{"compound": "chalcopyrite MgGeP2(110)/tetragonal CdSiAs2(110), coincidence cell 2", "method": "r²SCAN+rVV10 with dielectric-dependent hybrid r²SCAN band edges", "remark": "this method missed its lab check", "valence offset (film less substrate) [eV]": -0.54, "conduction offset (film less substrate) [eV]": 0.19}
{"compound": "tetragonal AgGaS2(110)/tetragonal ZnSiAs2(110), coincidence cell 2", "method": "r²SCAN+rVV10", "remark": "this method missed its lab check", "valence offset (film less substrate) [eV]": -0.65, "conduction offset (film less substrate) [eV]": -0.40}
{"compound": "cubic SiGe(110)/tetragonal Ga2AsP(112) [zincblende (110)], coincidence cell 2", "method": "r²SCAN+rVV10 with dielectric-dependent hybrid r²SCAN band edges", "remark": "not checked against measurements", "valence offset (film less substrate) [eV]": 0.55, "conduction offset (film less substrate) [eV]": -0.28}
{"compound": "monoclinic AlGa3N4(010) [wurtzite (11-20)]/cubic ZnS(100)", "method": "r²SCAN+rVV10 with HSE06 band edges", "valence offset (film less substrate) [eV]": 0.13, "conduction offset (film less substrate) [eV]": 0.46}
{"compound": "fluorite CaF2(111)/hexagonal MoS2(0001)", "method": "r²SCAN+rVV10 with HSE06 band edges", "valence offset (film less substrate) [eV]": -4.16, "conduction offset (film less substrate) [eV]": 3.88}
{"compound": "Fm-3m CeO2(110) on Immm LiC(101)", "method": "r²SCAN+rVV10 with HSE06 band edges", "valence offset (film less substrate) [eV]": -0.36, "conduction offset (film less substrate) [eV]": -1.52}
{"compound": "tetragonal HgCdTe2(100) [zincblende (110)]/tetragonal ZnGeP2(110)", "method": "r²SCAN+rVV10 with HSE06 band edges", "valence offset (film less substrate) [eV]": 0.08, "conduction offset (film less substrate) [eV]": -1.35}
{"compound": "cubic GaP(110)/tetragonal AlInP2(100) [zincblende (110)], coincidence cell 3", "method": "r²SCAN+rVV10 with HSE06 band edges", "remark": "this method missed its lab check", "valence offset (film less substrate) [eV]": 0.18, "conduction offset (film less substrate) [eV]": 0.20}
{"compound": "tetragonal ZrO2(001)/cubic BeS(110)", "method": "r²SCAN+rVV10 with HSE06 band edges", "valence offset (film less substrate) [eV]": -2.17, "conduction offset (film less substrate) [eV]": -0.56}
{"compound": "P-4m2 AlInP2(001) [zincblende (100)] on I-42d MgGeP2(001), fit 2", "method": "r²SCAN+rVV10 with HSE06 band edges", "remark": "not checked against measurements", "valence offset (film less substrate) [eV]": 0.01, "conduction offset (film less substrate) [eV]": 0.11}
{"compound": "cubic BaSnO3(110)/cubic HfO2(110)", "method": "r²SCAN+rVV10 with HSE06 band edges", "valence offset (film less substrate) [eV]": -0.54, "conduction offset (film less substrate) [eV]": -3.39}
{"compound": "tetragonal HgCdTe2(001) [zincblende (100)]/cubic SrZrO3(100)", "method": "r²SCAN+rVV10 with HSE06 band edges", "valence offset (film less substrate) [eV]": 1.58, "conduction offset (film less substrate) [eV]": -2.84}
{"compound": "Fd-3m CoAl2O4(110) on Pnma LaGaO3(100)", "method": "r²SCAN+rVV10 with HSE06 band edges", "valence offset (film less substrate) [eV]": 1.68, "conduction offset (film less substrate) [eV]": 1.27}
{"compound": "cubic Cs2PbCl6(111)/trigonal CaMg2N2(0001)", "method": "r²SCAN+rVV10 with HSE06 band edges", "valence offset (film less substrate) [eV]": -1.97, "conduction offset (film less substrate) [eV]": -2.86}
{"compound": "P63/mmc InGaO3(0001) on I41/amd ZrSiO4(100)", "method": "r²SCAN+rVV10 with HSE06 band edges", "valence offset (film less substrate) [eV]": -0.34, "conduction offset (film less substrate) [eV]": -3.53}
{"compound": "tetragonal Ca4As2O(001)/tetragonal BPO4(100)", "method": "r²SCAN+rVV10 with HSE06 band edges", "valence offset (film less substrate) [eV]": 8.54, "conduction offset (film less substrate) [eV]": 0.76}